Calculated properties

[binary-encounter-Bethe (BEB) theory on G0W0 levels//ωB97X-D3(BJ)] gaseous P(tBu)Cl2, name: (tert-butyl)dichlorophosphine (remark: not checked against measurements): electron-impact ionisation rate coefficient for Maxwellian electrons at kT = 2 eV = 4.6e-16 m³/s, electron-impact ionisation rate coefficient for Maxwellian electrons at kT = 3 eV = 4.1e-15 m³/s, electron-impact ionisation rate coefficient for Maxwellian electrons at kT = 5 eV = 2.9e-14 m³/s, electron-impact ionisation rate coefficient for Maxwellian electrons at kT = 10 eV = 1.5e-13 m³/s
[binary-encounter-Bethe (BEB) theory on G0W0 levels//ωB97X-D3(BJ)] gaseous SnH2Br, name: bromodihydridotin (remark: not checked against measurements): electron-impact ionisation rate coefficient for Maxwellian electrons at kT = 2 eV = 4.7e-16 m³/s, electron-impact ionisation rate coefficient for Maxwellian electrons at kT = 3 eV = 3.4e-15 m³/s, electron-impact ionisation rate coefficient for Maxwellian electrons at kT = 5 eV = 1.9e-14 m³/s, electron-impact ionisation rate coefficient for Maxwellian electrons at kT = 10 eV = 8.6e-14 m³/s
[binary-encounter-Bethe (BEB) theory on G0W0 levels//ωB97X-D3(BJ)] gaseous ZnHMe, name: hydrido(methyl)zinc (remark: not checked against measurements): electron-impact ionisation rate coefficient for Maxwellian electrons at kT = 2 eV = 1.7e-16 m³/s, electron-impact ionisation rate coefficient for Maxwellian electrons at kT = 3 eV = 1.4e-15 m³/s, electron-impact ionisation rate coefficient for Maxwellian electrons at kT = 5 eV = 9.2e-15 m³/s, electron-impact ionisation rate coefficient for Maxwellian electrons at kT = 10 eV = 4.7e-14 m³/s
[binary-encounter-Bethe (BEB) theory on G0W0 levels//ωB97X-D3(BJ)] gaseous CoCp(PH3), name: (cyclopentadienyl)(phosphine)cobalt (remark: not checked against measurements): electron-impact ionisation rate coefficient for Maxwellian electrons at kT = 2 eV = 1.4e-15 m³/s, electron-impact ionisation rate coefficient for Maxwellian electrons at kT = 3 eV = 7.5e-15 m³/s, electron-impact ionisation rate coefficient for Maxwellian electrons at kT = 5 eV = 3.7e-14 m³/s, electron-impact ionisation rate coefficient for Maxwellian electrons at kT = 10 eV = 1.6e-13 m³/s
[binary-encounter-Bethe (BEB) theory on G0W0 levels//ωB97X-D3(BJ)] gaseous SeMe(NHtBu), name: (tert-butylamido)(methyl)selenium (remark: not checked against measurements): electron-impact ionisation rate coefficient for Maxwellian electrons at kT = 2 eV = 8.6e-16 m³/s, electron-impact ionisation rate coefficient for Maxwellian electrons at kT = 3 eV = 5.8e-15 m³/s, electron-impact ionisation rate coefficient for Maxwellian electrons at kT = 5 eV = 3.4e-14 m³/s, electron-impact ionisation rate coefficient for Maxwellian electrons at kT = 10 eV = 1.6e-13 m³/s
[binary-encounter-Bethe (BEB) theory on G0W0 levels//ωB97X-D3(BJ)] gaseous LuBr2, name: lutetium dibromide (remark: not checked against measurements): electron-impact ionisation rate coefficient for Maxwellian electrons at kT = 2 eV = 7.8e-16 m³/s, electron-impact ionisation rate coefficient for Maxwellian electrons at kT = 3 eV = 5e-15 m³/s, electron-impact ionisation rate coefficient for Maxwellian electrons at kT = 5 eV = 2.7e-14 m³/s, electron-impact ionisation rate coefficient for Maxwellian electrons at kT = 10 eV = 1.2e-13 m³/s
[binary-encounter-Bethe (BEB) theory on G0W0 levels//ωB97X-D3(BJ)] gaseous ReO3, name: rhenium trioxide (remark: not checked against measurements): electron-impact ionisation rate coefficient for Maxwellian electrons at kT = 2 eV = 8.8e-17 m³/s, electron-impact ionisation rate coefficient for Maxwellian electrons at kT = 3 eV = 9.9e-16 m³/s, electron-impact ionisation rate coefficient for Maxwellian electrons at kT = 5 eV = 8.2e-15 m³/s, electron-impact ionisation rate coefficient for Maxwellian electrons at kT = 10 eV = 5.1e-14 m³/s
[binary-encounter-Bethe (BEB) theory on G0W0 levels//ωB97X-D3(BJ)] gaseous SnMe3Cl, name: chlorotrimethyltin (remark: not checked against measurements): electron-impact ionisation rate coefficient for Maxwellian electrons at kT = 2 eV = 4e-16 m³/s, electron-impact ionisation rate coefficient for Maxwellian electrons at kT = 3 eV = 3.5e-15 m³/s, electron-impact ionisation rate coefficient for Maxwellian electrons at kT = 5 eV = 2.4e-14 m³/s, electron-impact ionisation rate coefficient for Maxwellian electrons at kT = 10 eV = 1.3e-13 m³/s
[binary-encounter-Bethe (BEB) theory on G0W0 levels//ωB97X-D3(BJ)] gaseous TeCl(SH), name: chloro(sulfanyl)tellurium (remark: not checked against measurements): electron-impact ionisation rate coefficient for Maxwellian electrons at kT = 2 eV = 6.6e-16 m³/s, electron-impact ionisation rate coefficient for Maxwellian electrons at kT = 3 eV = 4.5e-15 m³/s, electron-impact ionisation rate coefficient for Maxwellian electrons at kT = 5 eV = 2.5e-14 m³/s, electron-impact ionisation rate coefficient for Maxwellian electrons at kT = 10 eV = 1.1e-13 m³/s
[binary-encounter-Bethe (BEB) theory on G0W0 levels//ωB97X-D3(BJ)] gaseous SnCl3(NSi2H6), name: trichloro(disilylamido)tin (remark: not checked against measurements): electron-impact ionisation rate coefficient for Maxwellian electrons at kT = 2 eV = 3.9e-16 m³/s, electron-impact ionisation rate coefficient for Maxwellian electrons at kT = 3 eV = 4e-15 m³/s, electron-impact ionisation rate coefficient for Maxwellian electrons at kT = 5 eV = 3e-14 m³/s, electron-impact ionisation rate coefficient for Maxwellian electrons at kT = 10 eV = 1.7e-13 m³/s
[binary-encounter-Bethe (BEB) theory on G0W0 levels//ωB97X-D3(BJ)] gaseous Ni(CO)3(CNMe), name: tricarbonyl(methyl isocyanide)nickel (remark: not checked against measurements): electron-impact ionisation rate coefficient for Maxwellian electrons at kT = 2 eV = 6.9e-16 m³/s, electron-impact ionisation rate coefficient for Maxwellian electrons at kT = 3 eV = 4.1e-15 m³/s, electron-impact ionisation rate coefficient for Maxwellian electrons at kT = 5 eV = 2.3e-14 m³/s, electron-impact ionisation rate coefficient for Maxwellian electrons at kT = 10 eV = 1.2e-13 m³/s
[binary-encounter-Bethe (BEB) theory on G0W0 levels//ωB97X-D3(BJ)] gaseous Ga(SH), name: (sulfanyl)gallium (remark: not checked against measurements): electron-impact ionisation rate coefficient for Maxwellian electrons at kT = 2 eV = 5.4e-16 m³/s, electron-impact ionisation rate coefficient for Maxwellian electrons at kT = 3 eV = 3.5e-15 m³/s, electron-impact ionisation rate coefficient for Maxwellian electrons at kT = 5 eV = 1.8e-14 m³/s, electron-impact ionisation rate coefficient for Maxwellian electrons at kT = 10 eV = 7.3e-14 m³/s